At the r2SCAN level, Pd14AuSn [Amm2] shows a g(EF) of 1.19 per eV per atom.
According to r2SCAN, Hf5Ge4 [P63/mcm] has a g(EF) of 0.36 per eV per atom.
According to r2SCAN, Mn2Pt3Cu3 [Pmmm] has a g(EF) of 0.26 per eV per atom.
According to r2SCAN, Sr3In9Ge2 [Immm] has a g(EF) of 0.33 per eV per atom.
At the r2SCAN level, Zr9Mo4Si [P63/mmc] shows a g(EF) of 0.75 per eV per atom.
At the r2SCAN+U level, BaCu3Pd4O12 [Im-3] shows a g(EF) of 0.18 per eV per atom.
At the r2SCAN level, Y4Pd3Ge [Pmm2] shows a g(EF) of 0.68 per eV per atom.
At the r2SCAN level, BaCuZnGa2 [I-4m2] shows a g(EF) of 0.60 per eV per atom.
According to r2SCAN, Zr3NbSn2C2 [P3m1] has a g(EF) of 0.47 per eV per atom.
According to r2SCAN, BaPtCuSb2 [P4/nmm] has a g(EF) of 0.33 per eV per atom.
According to r2SCAN, YScNi10 [Pmmm] has a g(EF) of 0.72 per eV per atom.
According to r2SCAN, Ca3Au7Si4 [C2/m] has a g(EF) of 0.31 per eV per atom.